According to EV93, cubic Cs₃TaS₄ (I4̄3m) has an orientationally averaged electronic relative permittivity εr,∞ of 3.246, a n_avg (long-wavelength limit, mean over directions) of 1.802 and a Δn (ne − no) of 0.000.
In the lab, CaTiO3 (Pnma) shows an electronic permittivity of 6 (square of refractive index) and a refractive index of 2.35 (average over directions). In the lab, CaTiO3 (perovskite, Pnma) shows a size of the birefringence of 0.017 (at 589 nm). According to PBEsol, rhombohedral CaTiO₃ (R3̄) has an orientationally averaged electronic relative permittivity εr,∞ of 4.744, a n_avg (long-wavelength limit, mean over directions) of 2.178 and a Δn (ne − no) of -0.241.
At the r2SCAN level, triclinic RbScC₂S₅O (P1) shows an orientationally averaged electronic relative permittivity εr,∞ of 4.688 and a n_avg (long-wavelength limit, mean over directions) of 2.165.
According to PBEsol, tetragonal Zn₂SnSe₄ (I4̄) (under an applied pressure of 3 GPa) (remark: doubtful) has an orientationally averaged electronic relative permittivity εr,∞ of 9.429 and a n_avg (long-wavelength limit, mean over directions) of 3.071.
At the LDA level, cubic Na₂PdH₆ (Fm3̄m) (uniaxially strained by +2% along [001]) shows an orientationally averaged electronic relative permittivity εr,∞ of 3.626, a n_avg (long-wavelength limit, mean over directions) of 1.904 and a Δn (ne − no) of -0.002.
At the LDA level, orthorhombic Sr₂PdO₄ (Cmmm) (remark: doubtful) shows an orientationally averaged electronic relative permittivity εr,∞ of 4.800 and a n_avg (long-wavelength limit, mean over directions) of 2.191.
At the r²SCAN+D4 level, orthorhombic BiSbIn₂O₆ (Pmn2₁) shows an orientationally averaged electronic relative permittivity εr,∞ of 5.537 and a n_avg (long-wavelength limit, mean over directions) of 2.353.
At the PBEsol level, tetragonal MgHgSiGeP₄ (I4̄) shows an orientationally averaged electronic relative permittivity εr,∞ of 11.83 and a n_avg (long-wavelength limit, mean over directions) of 3.440.
At the PBEsol level, hexagonal Zn₄InGaO₇ (P6₃/mmc) (biaxial ε∥ = -3.6%, (112̄0) plane) (remark: doubtful) shows an orientationally averaged electronic relative permittivity εr,∞ of 4.723 and a n_avg (long-wavelength limit, mean over directions) of 2.173.
At the PBEsol level, ScTlSe2 (P63/mmc) (remark: doubtful) shows an orientationally averaged electronic relative permittivity εr,∞ of 10.70, a κl,avg (300 K) of 1.763 W/(m K), a phonon thermal conductivity perpendicular to the c-axis at room temperature of 2.010 W/(m K), a c-axis κ_lat at room temperature of 1.270 W/(m K), a directionally averaged lattice thermal conductivity at room temperature without isotope scattering of 1.768 W/(m K) and a n_avg (long-wavelength limit, mean over directions) of 3.271.
According to r2SCAN, Tl2PtBr4Cl2 (I4/mmm) has an orientationally averaged electronic relative permittivity εr,∞ of 4.632 and a n_avg (long-wavelength limit, mean over directions) of 2.152.
According to PBEsol, orthorhombic SnGeSiN₄ (Imma) (remark: doubtful) has an orientationally averaged electronic relative permittivity εr,∞ of 6.716, a κl,avg (300 K) of 23.01 W/(m K), a directionally averaged lattice thermal conductivity at room temperature without isotope scattering of 23.94 W/(m K) and a n_avg (long-wavelength limit, mean over directions) of 2.591.
At the PBEsol level, monoclinic La₂Hf₂O₇ (C2/m) shows an orientationally averaged electronic relative permittivity εr,∞ of 3.765 and a n_avg (long-wavelength limit, mean over directions) of 1.940.
According to r2SCAN, tetragonal BaSrCl₂Br₂ (P4mm) has an orientationally averaged electronic relative permittivity εr,∞ of 2.942, a n_avg (long-wavelength limit, mean over directions) of 1.715 and a Δn (ne − no) of -0.003.
According to r2SCAN, orthorhombic CaSn₂Se₃ (Immm) (remark: doubtful) has an orientationally averaged electronic relative permittivity εr,∞ of 15.80 and a n_avg (long-wavelength limit, mean over directions) of 3.975.
At the PBEsol+D3(BJ) level, monoclinic Zn₃AsCl₂I (Pm) (remark: doubtful) shows an orientationally averaged electronic relative permittivity εr,∞ of 5.392 and a n_avg (long-wavelength limit, mean over directions) of 2.322.
According to r²SCAN+D3(BJ), monoclinic Y₂ScAu₃O₆ (C2/m) has an orientationally averaged electronic relative permittivity εr,∞ of 5.562 and a n_avg (long-wavelength limit, mean over directions) of 2.358.
According to N12, tetragonal NaAlSe₂ (I4̄2d) has an orientationally averaged electronic relative permittivity εr,∞ of 4.661, a n_avg (long-wavelength limit, mean over directions) of 2.159 and a Δn (ne − no) of 0.006.
According to AM05, trigonal Cs₂PdF₆ (P3̄m1) (under an applied pressure of 5 GPa) has an orientationally averaged electronic relative permittivity εr,∞ of 2.935, a n_avg (long-wavelength limit, mean over directions) of 1.713 and a Δn (ne − no) of -0.029.
According to r²SCAN+D4, orthorhombic Ga₂AlBP₄ (Amm2) (uniaxially strained by -4.5% along [010]) (remark: doubtful) has an orientationally averaged electronic relative permittivity εr,∞ of 9.298 and a n_avg (long-wavelength limit, mean over directions) of 3.049.
According to r²SCAN+D3(BJ)-ATM, Hf3Ge3N8 (R-3m) (+3% biaxial strain in the (11-20) plane) has an orientationally averaged electronic relative permittivity εr,∞ of 7.913 and a n_avg (long-wavelength limit, mean over directions) of 2.813.
According to PBEsol, SrNiTeO6 (P312) (+3.6% biaxial strain in the (0001) plane) (remark: doubtful) has an orientationally averaged electronic relative permittivity εr,∞ of 5.872 and a n_avg (long-wavelength limit, mean over directions) of 2.423.
According to r²SCAN+D3(BJ), orthorhombic K₂AuBi (Cmcm) has an orientationally averaged electronic relative permittivity εr,∞ of 8.099 and a n_avg (long-wavelength limit, mean over directions) of 2.846.
At the LDA level, HfSiS4 (I41/amd) shows an orientationally averaged electronic relative permittivity εr,∞ of 8.757, a n_avg (long-wavelength limit, mean over directions) of 2.959 and a Δn (ne − no) of 0.240.